Calculated properties

compound; system; method; remark; result
α-quartz silica; substitutional copper on the silicon site, charge 0, spin 3/2, about C2 symmetry, nucleus: O with 2 Si at 1.61 to 1.62 Å, 4.23 Å from the atom with the most spin, mean of 2 alike; HSE06; -; "isotropic ¹⁷O hyperfine coupling a -0.42 MHz; axial ¹⁷O hyperfine coupling b (A∥ = a + 2b) -2.03 MHz; quadrupole coupling eQVzz/h of ¹⁷O -5.21 MHz; field-gradient asymmetry η 0.38; net spin on the atom (in its Voronoi cell) 0.032 electrons; net p spin on the atom (in its PAW sphere) 0.029 electrons"
monoclinic hafnium oxide; complex of substitutional fluorine on the oxygen site and interstitial fluorine, charge +1, spin 1/2, on the O site with 3 Hf at a mean 2.08 Å, about C1 symmetry, nucleus: O with 3 Hf at 2.07 to 2.16 Å and 1 O at 2.22 Å, 2.22 Å from the atom with the most spin; HSE06; a lower, rearranged state exists; "isotropic ¹⁷O hyperfine coupling a -56.4 MHz; axial ¹⁷O hyperfine coupling b (A∥ = a + 2b) -36.0 MHz; quadrupole coupling eQVzz/h of ¹⁷O -3.15 MHz; field-gradient asymmetry η 0.63; net spin on the atom (in its Voronoi cell) 0.213 electrons; net s spin on the atom (in its PAW sphere) 0.008 electrons"